First-principles data

Within r2SCAN on r2SCAN+rVV10 geometries, a surface Ir atom (bonded to 9 Ir, and to C of the adsorbate; 0.1 Å above the adsorbate-free surface's top heavy atom; one of 3 alike) beside the adsorbed product of the step Pt(MeCp)Me3 → C9H15Pt* + H* (Pt(MeCp)Me3 dissociates at a C-H bond of the ring's methyl) on bare Ir(111) (coverage 0.98 per nm²) (remark: the product may have lower forms) is found to have a Q_Bader of Ir (ground state) of 0.07 e and a Q_Bader of Ir (final state, incl. core-hole charge) of -0.11 e.